Computed values

Calculations on the (10-11) surface plane of lonsdaleite Ge (terminated by Ge over Ge and Ge) with r2SCAN yield a vertical relaxation of surface germanium (negative towards the centre of the slab) of -0.36 Å.
With r2SCAN, we obtain for the (1 0 1) surface plane of tetragonal PdAg2F4 in I4/mmm (terminated by AgF2 over Pd) a vertical relaxation of surface fluorine (negative towards the centre of the slab) of 0.01 Å and a vertical relaxation of surface silver (negative towards the centre of the slab) of -0.16 Å.
With r2SCAN, we obtain for the (1 1 0) surface plane of orthorhombic GaPd2U in Pnma (terminated by PdGa over UPd) a vertical relaxation of surface gallium (negative towards the centre of the slab) of -0.01 Å and a vertical relaxation of surface palladium (negative towards the centre of the slab) of -0.34 Å.
Calculations on the (1 0 -1) surface plane of monoclinic SnVNi2 in C2/m (terminated by half a layer of Ni over VSn) with r2SCAN yield a vertical relaxation of surface nickel (negative towards the centre of the slab) of -0.35 Å.
With r2SCAN+rVV10, we obtain for the (0 1 0) surface plane of triclinic GaY5S9 in P-1 (terminated by half a layer of S over S) a vertical relaxation of surface sulfur (negative towards the centre of the slab) of -0.06 Å.
With r2SCAN, we obtain for the (1 0 -1) surface plane of monoclinic NiHf2P in P21/m (terminated by NiP over 2 Hf) a vertical relaxation of surface nickel (negative towards the centre of the slab) of -0.15 Å and a vertical relaxation of surface phosphorus (negative towards the centre of the slab) of -0.12 Å.
With r2SCAN+U, we obtain for the (10-14) surface plane of rhombohedral NiBa2TeO6 in R-3m (terminated by half a layer of Ba over O) a vertical relaxation of surface barium (negative towards the centre of the slab) of -0.20 Å.
Calculations on the (1 1 0) surface plane of orthorhombic TeO2 in Pmc21 (terminated by O over TeO) with r2SCAN+rVV10 yield a vertical relaxation of surface oxygen (negative towards the centre of the slab) of 0.38 Å.
Calculations on the (0 0 1) surface plane of tetragonal Eu4As2O in I4/mmm (terminated by Eu over As) with r2SCAN+rVV10 yield a vertical relaxation of surface europium (negative towards the centre of the slab) of -0.04 Å.
With r2SCAN, we obtain for the (1 0 3) surface plane of tetragonal Rh2NdSi2 in I4/mmm (terminated by Rh over Si) a vertical relaxation of surface rhodium (negative towards the centre of the slab) of -0.27 Å.
With r2SCAN, we obtain for the (0 0 1) surface plane of orthorhombic PbCdK2 in Cmcm (terminated by half a layer of Cd over K2Pb) a vertical relaxation of surface cadmium (negative towards the centre of the slab) of -0.43 Å.
Calculations on the (1 1 0) surface plane of tetragonal Zr4YN4 in I4/m (terminated by half a layer of Y over ZrN) with r2SCAN yield a vertical relaxation of surface yttrium (negative towards the centre of the slab) of 0.04 Å.
Calculations on the (103) surface of AuSn4 in I41/a (ending in AuSn over Sn) with r2SCAN yield a vertical relaxation of surface gold (negative towards the centre of the slab) of -0.68 Å and a vertical relaxation of surface tin (negative towards the centre of the slab) of -0.29 Å.
With r2SCAN, we obtain for the (1 1 0) surface plane of orthorhombic MgSrF4 in Cmc21 (terminated by F over Sr) a vertical relaxation of surface fluorine (negative towards the centre of the slab) of -0.06 Å.
Calculations on the (1 0 0) surface plane of orthorhombic ZnCaSrAs2 in Cmc21 (terminated by ZnCaSrAs2 over ZnCaSrAs2) with r2SCAN+rVV10 yield a vertical relaxation of surface strontium (negative towards the centre of the slab) of -0.06 Å, a vertical relaxation of surface calcium (negative towards the centre of the slab) of -0.17 Å and a vertical relaxation of surface zinc (negative towards the centre of the slab) of -0.16 Å.
Calculations on the (0 1 0) surface plane of monoclinic InZnAgTe3 in Cm (terminated by InZnAgTe3 over InZnAgTe3) with r2SCAN+rVV10 yield a vertical relaxation of surface silver (negative towards the centre of the slab) of -0.60 Å, a vertical relaxation of surface zinc (negative towards the centre of the slab) of -0.65 Å and a vertical relaxation of surface indium (negative towards the centre of the slab) of -0.59 Å.